## Si0.5Ge0.5(100) 2×1 with a single F bonded to each dimer atom, etch step (*Ge)(*Si)SiF2 + F(g) → (*Si)SiF3 + *Ge• (F• breaking the Si-Ge back bond, from the Si side; once the site has reacted with 1 F2), initial bonded neighbors of one Si at the site: F 1.59 Å, F 1.59 Å, Si 2.34 Å, Ge 2.38 Å, 1.22 nm² slab cell
r2SCAN+rVV10 results
remark: its electronic state is in doubt; one random arrangement of the alloy
zero-point correction to the reaction energy (from the separated reactants to the product): 0.07 eV